Calculated properties

hydroxylated HfO2 (monoclinic) (-111), 2.3 terminal + 2.3 bridging OH/nm^2, reaction O-H* + Mn(EtCp)2 → O-Mn(EtCp)* + EtCpH (first ligand exchange), 1.31 nm² cell
functional: r2SCAN+rVV10
length of the new Mn-O bond in the product: 1.96 Å